[DFT-PBEsol] Si grain-boundary diffusion in the (11-22)[1-100] symmetric tilt GB of HCP Ru (remark: the same calculation in r2SCAN missed its lab check): E(substitutional Si) − E(most stable Si state there) = 0.00 eV, relative energy of the substitutional Si–vacancy pair on Ru sites, referenced to the most stable Si state there = 2.16 eV, relative energy of the Si interstitial or interstitialcy, referenced to the most stable Si state there = 1.88 eV